bare (11-20) face of 4H-SiC, surface C atom (bonded to 3 Si, and to B of the adsorbate; 0.1 Å above the adsorbate-free surface's top heavy atom) beside reacted BCl3 (split into BCl2 (on C and Si) and Cl (on Si)), coverage 0.93 per nm² / r²SCAN+rVV10 (remark: other products may be lower) / distance from C to its nearest bonded Si neighbour: 1.87 Å / distance from C to its farthest bonded Si neighbor: 1.97 Å / bond length between surface C and adsorbate B: 1.52 Å